Calculated properties

PBEsol+U predicts that Mg2CdZnTeSe3 (Pmm2) has an energy relative to the composition-weighted average of Mg2CdZnTe4 and Mg2CdZnSe4 in their Pmm2 forms of 9.154 meV/atom.